First-principles data

1. monoclinic HfO2 in P21/c, interstitial Ti, charge +2, atom: Hf with 7 O at 2.07 to 2.25 Å and 1 Ti at 2.53 Å, 2.5 Å from the defect: r2SCAN ΔSCF (remark: such values missed their lab check, which had only other elements; the ground state's spin is unsure; the frozen core may make Hf's shifts 10 to 20% too large) initial-state contribution to the Hf 4f core-level shift relative to the perfect crystal 0.06 eV
2. ordered Hf0.5Zr0.5O2 in Pc, No. 7, oxygen-site vacancy complexed with interstitial hydrogen, polar orthorhombic phase, Hf and Zr in alternate (001) planes, charge -3, on the O site with 2 Zr at 2.04 to 2.16 Å and 1 Hf at 2.13 Å, atom: Hf with 1 H at 2.04 Å and 6 O at 2.04 to 2.22 Å, 2.0 Å from the defect: r2SCAN ΔSCF (remark: such values missed their lab check, which had only other elements; the frozen core may make Hf's shifts 10 to 20% too large) initial-state contribution to the Hf 4f core-level shift relative to the perfect crystal -0.28 eV